Calculated properties

InSiTe3 (No. 162), point defect Bi_Si, 1 in every 6 substituted; optB86b-vdW (remark: doubtful: it includes the strain energy of another functional's geometry); substitution energy 1.06 eV
HgZn5S5Se (P3m1), P substituting for S (site 5 of 5), 1 in 20; PBEsol; substitution energy 2.22 eV
Fr2KCdF6 (I4/m), Br substituting for F (site 1 of 2), 1 in 18; HSE06 (remark: doubtful: it includes the strain energy of another functional's geometry); substitution energy 1.92 eV
La2PdCu3Sn4 (No. 21), point defect Ga_Sn (site 2 of 3), 1 in every 12 substituted; r²SCAN; substitution energy -0.09 eV
Ca2NbNi3As4 (No. 21), point defect La_Ca, 1 in every 6 substituted; HSE06; substitution energy -0.92 eV
MgCdSSe (No. 156), point defect As_S (site 3 of 3), 1 in every 9 substituted; LDA (remark: doubtful: it includes the strain energy of another functional's geometry); substitution energy 3.33 eV
HfTi4Al2C3 (No. 160), point defect Nb_Hf, 1 in every 4 substituted; MACE-MPA-0 (machine-learned potential); substitution energy -0.10 eV
V7Co (No. 229), point defect Ti_V (next to 8 V), 1 in every 28 substituted; HSE06 (remark: doubtful: it includes the strain energy of another functional's geometry); substitution energy 0.75 eV
NiAs-type TiSe, point defect Zr_Ti, 1 in every 18 substituted; HSE06; substitution energy -0.29 eV
PdNiGe (No. 129), point defect Mo_Ni, 1 in every 8 substituted; BEEF-vdW (remark: doubtful: it includes the strain energy of another functional's geometry); substitution energy 2.12 eV
rock-salt BaPo, point defect Cs_Ba, 1 in every 16 substituted; r²SCAN; substitution energy 2.89 eV
WNi7 (No. 187), point defect Mn_Ni (site 3 of 3), 1 in every 21 substituted; HSE06 (remark: doubtful: the cell isn't fully relaxed); substitution energy -2.82 eV
MgB4 (Pnma), Ag substituting for Mg, 1 in 8; HSE06; substitution energy 2.43 eV
CuAl2-type AgIn2, point defect As_In, 1 in every 16 substituted; LDA (remark: doubtful: it includes the strain energy of another functional's geometry); substitution energy 0.32 eV
BaPdAg2Ga4 (No. 166), point defect Cu_Pd, 1 in every 4 substituted; optB88-vdW (remark: doubtful: it includes the strain energy of another functional's geometry); substitution energy 1.18 eV
chalcopyrite AgInTe2, point defect Y_Ag, 1 in every 8 substituted; vdW-DF2 (remark: doubtful); substitution energy -1.48 eV
Ba3Ga2Si2 (No. 12), point defect In_Si, 1 in every 10 substituted; r2SCAN+SOC (remark: doubtful: it includes the strain energy of another functional's geometry); substitution energy 0.18 eV
β-Sr2SiO4, point defect Na_Sr (8-fold site), 1 in every 8 substituted; SevenNet-l3i5 (machine-learned potential); substitution energy 4.41 eV
Ru2Ni5Ge2Si2 (No. 156), point defect Mn_Ni (next to 1 Ge, 3 Ni, 6 Ru and 4 Si), 1 in every 15 substituted; PBEsol (remark: doubtful); substitution energy 0.57 eV
La2YAlO6 (No. 148), point defect Ca_Y, 1 in every 4 substituted; SevenNet-l3i5+D3(BJ) (machine-learned potential); substitution energy 2.52 eV
Au4CuSn3 (P-6m2), Cd substituting for Cu, 1 in 4; optB86b-vdW (remark: doubtful: it includes the strain energy of another functional's geometry); substitution energy -0.89 eV
Y2CN2O2 (No. 194), point defect B_C, 1 in every 6 substituted; HSE06 (remark: doubtful: it includes the strain energy of another functional's geometry); substitution energy 1.27 eV
Pt5PdSe12 (C2/m), As substituting for Se (site 4 of 4), 1 in 24; PET-OMat-S (machine-learned potential) (remark: doubtful: it includes the strain energy of another functional's geometry); substitution energy 0.51 eV
rock-salt SnSe (Fm-3m), P substituting for Sn, 1 in 16; SevenNet-0 (machine-learned potential); substitution energy 1.32 eV
orthorhombic PtSi (Pnma), Ag substituting for Si, 1 in 16; r²SCAN; substitution energy 0.50 eV
δ′-Ti2N, point defect Sr_Ti, 1 in every 20 substituted; BLYP (remark: doubtful: it includes the strain energy of another functional's geometry); substitution energy 3.59 eV
Fr2PtCl6 (No. 225), point defect S_Cl, 1 in every 24 substituted; BEEF-vdW (remark: doubtful: it includes the strain energy of another functional's geometry); substitution energy 2.22 eV
TiMo2TaSe8 (No. 25), point defect Bi_Mo (site 2 of 2), 1 in every 8 substituted; SevenNet-0 (machine-learned potential) (remark: doubtful: it includes the strain energy of another functional's geometry); substitution energy 2.27 eV
pyrite-type GeN2, point defect B_N, 1 in every 16 substituted; r2SCAN+D3(BJ); substitution energy 2.04 eV
AgInGa5 (No. 123), point defect Mg_Ag, 1 in every 8 substituted; r²SCAN (remark: doubtful); substitution energy -0.51 eV
InAl2As3 (No. 31), point defect Ga_In, 1 in every 4 substituted; HSE06; substitution energy -0.24 eV
Sc5Si3 (No. 193), point defect Sb_Sc (15-fold site), 1 in every 20 substituted; SG4 (remark: doubtful: it includes the strain energy of another functional's geometry); substitution energy 1.30 eV